{"compound": "double perovskite NbAlCa2O6", "method": "DFT-LDA", "energy of formation [eV per atom]": -3.40}
{"compound": "copper(I) fluoride", "space_group": "F-43m", "method": "r2SCAN0", "calculated band gap [eV]": 1.36}
{"compound": "CsCl-type CuY", "method": "r2SCAN meta-GGA", "lattice constant a [Å]": 3.465, "experiment": "a = 3.476 Å (CsCl type, 298 K)"}
{"compound": "eskolaite (chromia)", "method": "BLYP", "energy of formation [eV per atom]": -2.12, "experiment": "formation enthalpy = -1139.7 kJ/mol (298 K)"}
{"compound": "SnGaKSe4", "space_group": "I222", "system": "geometry from r2SCAN plus rVV10 nonlocal correlation", "method": "G0W0 from r2SCAN, plus r2SCAN's shift by spin-orbit coupling", "calculated least direct gap [eV]": 3.30, "experiment": "SnGaKSe4 (γ, cubic, Pa-3): band gap = 2.1 eV"}
{"compound": "TlAsSe2", "space_group": "P21/c", "method": "B3LYP", "remark": "it relaxed far from the starting structure", "calculated band gap [eV]": 2.36}
{"compound": "iridium(III) sulfide", "space_group": "Pbcn", "method": "PET-OMat (a learned potential that was trained on PBE), at its own relaxed structure and not DFT's", "energy of formation [eV per atom]": -0.35, "experiment": "formation enthalpy = -234 kJ/mol, or -0.485 eV/atom"}
{"compound": "barium chromate", "space_group": "Pnma", "method": "DFT (PBEsol)", "energy of formation [eV per atom]": -2.48, "experiment": "formation enthalpy = -342.2 kcal/mol (298 K)"}